r2SCAN+rVV10 run on methylated amorphous SiO2 with 2.8 × 10¹⁴ Si-CH3/cm² and 1.4 × 10¹⁴ OH/cm² (SiOCH model), reaction O-H* + Ru(C6H6)(chd) → O-Ru(chd)(C6H6·H)* (Ru(C6H6)(chd) = (benzene)(1,3-cyclohexadiene)ruthenium), 1.45 nm² surface unit cell (remark: one patch of a glass that a learned potential made; the slab may have a lower form) finished: d_H-C (new bond, product state) = 1.09 angstrom, d_Ru-O (new bond, product state) = 2.10 angstrom
RPBE//rev-vdW-DF2 run on CH4* on Ru(10-11) (remark: the same calculation in rev-vdW-DF2 missed its lab check) finished: adsorption energy ΔE_ads (exothermic negative) = 0.17 eV
r2SCAN+rVV10 with PBEsol's Born charges and ε∞ run on Hf-substituted anatase TiO2 (1 Hf on Ti sites per 8 formula units), (101)-oriented film under 0% biaxial strain, space group P-42m, axes of the ideal anatase cell, single domain, 0 K, constant strain (remark: this method missed its lab check; r2SCAN+rVV10 missed a lab check of how strain shifts anatase's soft mode) finished: out-of-plane induced polarization at 1 MV/cm (softer sense) = 5.56 μC/cm², stored energy density U (E = 1 MV/cm, out of plane, softer polarity) = 2.72 J/cm³
PBEsol on r2SCAN geometries run on Cu (#225), Ga_Cu at the (111) CTB (remark: not checked against measurements) finished: segregation energy at the site closest to the fault plane (negative = bound) = -0.044 eV